Simulation summary

At the r2SCAN level, CoNiCuSi (F-43m) shows a mean density of states in a window of roughly ±0.4 eV centred on EF of 0.512 states/eV per atom, a spin polarisation near the Fermi level of -17.89 % and a maximum spin magnetic moment on a single atom of 1.136 Bohr magnetons. According to mBEEF, the point defect Sn_Ti in α-TiCr2 (1 in 8) has a mean density of states in a window of roughly ±0.4 eV centred on EF of 0.678 states/eV per atom. According to PBEsol, the point defect v_Ni^{0} (site 1 of 2) in Ni2GaGeO6 (R3) (40-atom cell) has a mean density of states in a window of roughly ±0.4 eV centred on EF of 0.252 states/eV per atom, a spin polarisation near the Fermi level of 47.62 %, a net spin magnetic moment per cell of 7.968 Bohr magnetons and a maximum spin magnetic moment on a single atom of 1.127 Bohr magnetons. At the SG4 level, the point defect v_Ba^{0} in BaCuAs (P6_3/mmc) (24-atom cell) (remark: doubtful) shows a mean density of states in a window of roughly ±0.4 eV centred on EF of 0.368 states/eV per atom. According to r²SCAN+D3(BJ), Sb substituting for Ta in TaS2 (R-3m) (1 in 8) has a mean density of states in a window of roughly ±0.4 eV centred on EF of 0.407 states/eV per atom. At the HSE06 level, Ba2Pd4AuSb3 (P-4m2) shows a mean density of states in a window of roughly ±0.4 eV centred on EF of 0.395 states/eV per atom. At the PBEsol level, the point defect Re_Mo in TaMoNiAl (F-43m) (25% Re) (remark: doubtful: the average over energy may be far from the value at the Fermi level itself, and can even change the other way) shows a mean density of states in a window of roughly ±0.4 eV centred on EF of 0.603 states/eV per atom. According to HSE06, SrMgAg5 (I-4m2) has a mean density of states in a window of roughly ±0.4 eV centred on EF of 0.312 states/eV per atom. According to BLYP, Cu8In (Immm) has a mean density of states in a window of roughly ±0.4 eV centred on EF of 0.292 states/eV per atom. At the optB88-vdW level, Cu substituting for Mo in Mo2C (P-31m) (1 in 18) shows a mean density of states in a window of roughly ±0.4 eV centred on EF of 0.586 states/eV per atom. According to OFR2, a neutral Cu-on-Pt antisite in Pt2Cu5Ge (Pbam) (32-atom cell) has a mean density of states in a window of roughly ±0.4 eV centred on EF of 0.341 states/eV per atom. At the HSE06 level, a neutral Sr interstitial in SrHf3N4 (P63/mmc) (48-atom cell) shows a mean density of states in a window of roughly ±0.4 eV centred on EF of 0.181 states/eV per atom.